Q: What does r2SCAN+rVV10 give for Na1 Ni1 Se1 (P4/nmm)?
A: The magnetic moment is 0.33 μB per atom.

Q: What does GW (G₀W₀@r2SCAN) give for (H3O)MgF3·6H2O (R3)?
A: The computed band gap is 10.34 eV.